ωB97X-D3(BJ) predicts that TaCl4F + HF → TaCl3F2 + HCl (gas-phase protonolysis) has an interatomic distance R(Ta-F) of the newly created bond in the first product of 1.88 Å, a Ta-F Mayer BO (bond formed, product 1) of 1.06, a Hirshfeld atomic charge of tantalum in product 1 of 0.74 e, a H-Cl distance (new bond, second product) of 1.28 Å and a MBO of the newly formed H–Cl bond in product 2 of 0.99.